Calculated properties

compound & system & functional & remark & Ge 3d5/2 core ionization energy (relative to the vacuum level of the surface with no adsorbate, calibrated using one experimental peak) [eV] & E$_B$(Ge 3d5/2) − E$_B$(substrate Ge 3d5/2) [eV] \\
\hline
bare Ge(100) in the p(2×2) buckled-dimer reconstruction & surface Ge atom (bonded to 3 Ge, and to Si of the adsorbate; 0.4 Å below the adsorbate-free surface's top heavy atom) beside intact adsorbed Si2Cl6, at a coverage of 0.78/nm² & PBEsol ΔSCF on r2SCAN+rVV10 geometries & its lab check passed, but had no case like this; a 3p hole stands in for the 3d one; at best metastable, as a reacted form is lower & 33.83 & 0.00 \\